Simulation summary

Sc2InGaO6 [R3], -0.75% uniaxial strain along [11-20] / AM05 / calculated band gap E_g 3.24 eV
rhombohedral V2CrGaO6 [R3] / PET-OMat-S (machine-learned potential) / elastic tensor component C44 79.02 GPa / Poisson's ratio (Hill) 0.326 / polycrystalline longitudinal sound velocity 7.685 km s⁻¹ / transverse elastic wave velocity in the polycrystal 3.909 km s⁻¹ / Debye characteristic temperature from elastic data 595.6 K
orthorhombic PbPtO3 [Cmcm] / r2SCAN0 / calculated band gap E_g 2.35 eV
monoclinic ordered Ga0.75Al0.125In0.125As0.875Sb0.125 [Cm], -0.5% uniaxial strain along [001] / DFT-r2SCAN / lattice parameter a 13.43 angstrom / unit-cell parameter b 8.170 angstrom / cell length c 7.023 angstrom / theoretical density 5.199 g/cm3 / average nearest-neighbor distance ⟨d_NN⟩ 2.475 angstrom / d_min(Sb–first shell) 2.591 angstrom